Calculated properties

formula & case & functional & remark & result \\
\hline
bare W(110) & reaction HCOOH → O2CH* + H* (by O-H scission), 1.13 nm² cell & RPBE//r²SCAN+rVV10 & r2SCAN+rVV10 missed its lab check on barriers & surface reaction barrier starting from the adsorbed state 0.67 eV; transition-state energy relative to the separated reactants -0.08 eV \\
the reaction CH2C(O)CHCC(C)CC* + O* → CHC(O)CHCC(C)CC* + OH* on Ru(10-11) & - & RPBE//rev-vdW-DF2 & not checked against measurements & ΔE of reaction with adsorbates at infinite separation 0.56 eV \\